Simulation summary

Crystal  Space group  System  Theory  Remark  Result
MoO$_{12}$Se$_{3}$Y$_{2}$  #2  Y interstitial (Y$_{\mathrm{i}}$)  r²SCAN with HSE06 band edges  -  transition level (3+/+) above E$_{v}$ 2.01 eV; transition level (3+/+) below E$_{c}$ 2.18 eV; donor level (+/0) above E$_{v}$ 3.28 eV; donor level (+/0) below E$_{c}$ 0.90 eV
O$_{5}$S$_{2}$Tb$_{2}$Ti$_{2}$  #139  Mg-on-Tb substitution (Mg$_{\mathrm{Tb}}$)  r²SCAN with HSE06 band edges  further charges may be stable  number of unpaired spins in the 0 charge state (4f electrons not counted) 1; number of unpaired spins in the -1 charge state (4f electrons not counted) 0.00
B$_{6}$Ti$_{5}$  #65  (001) slab, Ti$_{2}$B$_{4}$ termination above Ti$_{3}$B$_{2}$  r2SCAN  -  vacuum work function 4.36 eV
O$_{14}$P$_{5}$Sb  #62  F-on-O substitution (F$_{\mathrm{O}}$), direct coordinates 0.47 0.25 0.17, Wyckoff symbol 4c  r²SCAN with HSE06 band edges  further charges may be stable  transition level (+/-) above E$_{v}$ 3.79 eV; transition level (+/-) below E$_{c}$ 2.54 eV
AuF$_{5}$Pd  #2  (010) slab, half a plane of Au termination above F  r2SCAN  -  shift of the outer Au atoms toward the vacuum, relative to the slab midplane -0.63 Å
GeHf$_{3}$O$_{8}$  #215  Ge-on-Hf antisite defect (Ge$_{\mathrm{Hf}}$)  r²SCAN with HSE06 band edges  -  zero-phonon energy for hole capture at a centre of charge -2 3.46 eV; relaxation energy E$_{rel}$ (hole capture, initial charge -2) 1.27 eV; average phonon energy ⟨ħω⟩ for hole trapping at a defect of charge -2 52 meV; Huang–Rhys factor (lower bound) for hole capture in the -2 charge state 24.3; classical NMP hole-capture barrier (initial charge state -2) 0.95 eV; PL band maximum ħω_max for radiative capture of a VBM hole in charge state -2 2.19 eV
rhombohedral BaO$_{3}$Ti  -  Ni-on-Ba substitution (Ni$_{\mathrm{Ba}}$), growth conditions most conducive to defect formation  r²SCAN with HSE06 band edges  -  formation energy with the Fermi level at midgap 1.89 eV
LaO$_{6}$PdSb  #149  Pd vacancy defect (Vac$_{\mathrm{Pd}}$), assuming phase equilibrium with the bulk decomposition products  r²SCAN with HSE06 band edges  further charges may be stable  formation energy with the Fermi level at midgap 5.71 eV
TeZn  #216  diffusion of interstitial Sn, zinc-blende, q = 0  HSE06  -  migration energy (E$_{m}$) for three-dimensional transport 0.42 eV
monoclinic HfO2  P21/c  F on O's site next to a vacancy of Hf  r2SCAN  v_Hf(-4) may not be converged  complex binding energy (positive means attraction) for F$_{\mathrm{O}}^{+}$ + Vac$_{\mathrm{Hf}}^{4-}$ → (F$_{\mathrm{O}}$-Vac$_{\mathrm{Hf}}$)$^{3-}$ 1.83 eV
AsBe$_{2}$Ge$_{2}$P$_{3}$  #5  Li-on-Be substitution (Li$_{\mathrm{Be}}$), growth conditions most conducive to defect formation  r²SCAN with HSE06 band edges  -  charge-state 0 formation energy (E$_{F}$ at the VB maximum) 1.77 eV; charge-state -1 formation energy (E$_{F}$ at the VB maximum) 1.80 eV
GdCuO2  P63/mmc  -  r2SCAN  -  calculated VBM–CBM gap 2.96 eV
C$_{6}$H$_{7}$N$_{3}$O$_{3}$  #19  H vacancy defect (Vac$_{\mathrm{H}}$), 4a site at x = 0.05, y = 0.38, z = 0.37, in equilibrium with the competing phases the host would decompose into  r²SCAN+rVV10 with HSE06 band edges  -  charge-state +1 formation energy (E$_{F}$ at the VB maximum) -0.13 eV; charge-state 0 formation energy (E$_{F}$ at the VB maximum) 1.33 eV; charge-state -1 formation energy (E$_{F}$ at the VB maximum) 4.33 eV
Eu(NO₃)₃  P2₁/c, No. 14  -  HSE06  -  calculated E$_{g}$ (monolayer) 2.85 eV
CdCl$_{4}$Rb$_{2}$  #139  Cd-on-Rb antisite defect (Cd$_{\mathrm{Rb}}$), growth conditions most conducive to defect formation  r²SCAN+rVV10 with HSE06 band edges  -  charge-state +1 formation energy (E$_{F}$ at the VB maximum) -1.99 eV; charge-state 0 formation energy (E$_{F}$ at the VB maximum) 1.60 eV; charge-state -1 formation energy (E$_{F}$ at the VB maximum) 4.92 eV
α-quartz O$_{2}$Si  -  S–Zr defect pair (S$_{\mathrm{O}}$–Zr$_{\mathrm{Si}}$)  PBE0  some electrons of S_O–Zr_Si(-2) may be the host's own  double acceptor level (-/2-) above E$_{v}$ 7.49 eV